Computed values

We ran r²SCAN on La3Si5 in P-62c and found that its G is 54.8 GPa, its Young's modulus is 133 GPa, its Poisson's ratio is 0.21, its D_calc is 4.90 g/cm³, its bulk modulus of elasticity is 76.5 GPa and its A^U is 0.15.
When C6H18F4O2P2Si in P2_1/c is calculated with r²SCAN+rVV10, the n-type DOS effective mass is 0.63 m_0, the NC (300 K) is 1.3e+19 per cm³, the energy separation between the two lowest conduction bands is 0.54 eV, the hole effective mass mp* is 29 m_0, the mdh* is 16 m_0 and the effective DOS Nv (T = 300 K) is 1.6e+21 per cm³.
When SnZnRb2F6 in Fm-3m is calculated with r²SCAN, the shortest Zn–F distance is 2.04 Å, the shortest Sn–F distance is 2.35 Å and the shortest Rb–F distance is 3.11 Å.
When Al5Co4Ti in P4/mmm is calculated with r²SCAN, the logarithmic volume derivative of the magnetic moment is 8.18 and the bulk modulus of elasticity is 150 GPa.
We ran r²SCAN on ErCo4B4 in P42/nmc and found that its formation energy is -0.5 eV per atom.
We ran r²SCAN + SOC on MnP2S6 in C2/c and found that its magnetocrystalline anisotropy K is 0.025 MJ/m³ and its magnetic anisotropy energy (MAE) is 0.031 meV per magnetic atom.
When AuHf4S8 in F-43m is calculated with r²SCAN, the gold 5d density of states at the Fermi energy per eV per gold atom is 0.035, the hafnium 5d density of states at the Fermi energy per eV per hafnium atom is 0.68 and the sulfur 3p density of states at the Fermi energy per eV per sulfur atom is 0.060.
When Sc4PtSnO in Cmcm is calculated with r²SCAN, the absorption cross section per unit volume of a small sphere in water from 400 to 700 nm is 17 μm²/μm³ and the absorption cross section per unit volume of a small sphere in water from 700 to 1350 nm is 6.0 μm²/μm³.
We ran r²SCAN+U on Fe10O9F11 in Pm and found that its net magnetic moment μ is 0.0 Bohr magnetons per atom.
We ran r²SCAN on InNbRh2 in P4/mmm and found that its CIELAB lightness is 80, its CIELAB a* is 4, its colour coordinate b* is 3 and its CIELAB chroma C* is 5.
When RbErSeO3Cl2 in P2_1/c is calculated with r²SCAN, the C11 is 103 GPa, the C12 is 26.0 GPa, the C13 is 10.1 GPa, the C22 is 100 GPa, the C23 is 7.4 GPa and the C33 is 31.0 GPa.
When NiTaTe2 in Pmna is calculated with r²SCAN+rVV10, the Ta quadrupolar coupling constant CQ (absolute value) is 1325 MHz and the highest Ta NQR frequency is 283 MHz.
When PuRa6O8 in Fm-3m is calculated with r²SCAN+U, the shortest Pu–O distance is 2.28 Å and the shortest Ra–O distance is 2.80 Å.
When Mg13Ca in Fm-3c is calculated with r²SCAN, the absorption cross section per unit volume of a small sphere in water from 400 to 700 nm is 7.8 μm²/μm³ and the absorption cross section per unit volume of a small sphere in water from 700 to 1350 nm is 1.8 μm²/μm³.
When Zn3Au5Y4 in Pm is calculated with r²SCAN, the formation energy is -0.8 eV per atom.
We ran r²SCAN+rVV10 on Ba6As2PCl3 in C2/m and found that its valence-band separation Ev1 − Ev2 is 0.00 eV.
When Al3InPd4 in R-3m is calculated with r²SCAN, the ρλ along the worst axis is 10.0 ×10⁻¹⁶ Ω m².
When ZnHg2Br6 in C2/c is calculated with r²SCAN+rVV10, the E above hull is 34 meV atom⁻¹, the cohesive energy is 2.00 eV per atom, the D_calc is 5.64 g/cm³ and the formation enthalpy with spin-orbit coupling is -0.661 eV per atom.
We ran r²SCAN on Sn3AuBa2 in Fmmm and found that its average Ba Bader charge is 1.31 e, its average Au Bader charge is -1.02 e and its average Sn Bader charge is -0.53 e.
We ran r²SCAN on FeTi4 in I4/mmm and found that its reflectance (λ = 450 nm) is 54 %, its reflectance (λ = 550 nm) is 55 %, its reflectance (λ = 633 nm) is 54 % and its reflectance (λ = 650 nm) is 53 %.
When the 121Sb nuclear gamma resonance (NGR) spectrum of RhNi2Sb in P4/mmm is calculated with r²SCAN, the Sb IS vs. InSb is 2.62 mm/s, the Sb Mössbauer quadrupole coupling constant e²qQ is -1.75 mm/s, the zz component of the Sb electric-field-gradient tensor in its principal axis system is 3.99 ×10²¹ V/m² and the EFG asymmetry parameter η at the Sb site is 0.00.
We ran r²SCAN+U on Tl2V5O13 in I4mm and found that its n-type DOS effective mass is 5.8 m_0, its NC (300 K) is 3.5e+20 per cm³, its spacing of the two lowest conduction bands in the spin channel of the CBM is 0.12 eV, its hole effective mass mp* is 42 m_0, its mdh* is 14 m_0 and its effective DOS Nv (T = 300 K) is 1.4e+21 per cm³.
We ran r²SCAN on Bi2Pt7PdAs2 in I4/mmm and found that its C11 is 194 GPa, its C12 is 134 GPa, its C13 is 101 GPa, its C33 is 215 GPa, its C44 is 32.1 GPa and its C66 is 80.3 GPa.
When Ga5CuTi4 in P4/m is calculated with r²SCAN, the formation energy is -0.5 eV per atom.